Calculated properties

formula  system  functional  remark  (0/-) acceptor level above the valence band [eV]  (0/-) acceptor level below the conduction band [eV]
gallium phosphide  Ga$_{\mathrm{P}}$ defect, net spin 2 μB at charge 0 and 1 μB at charge -1  DD-r2SCAN  the spin is unsure  0.86  1.49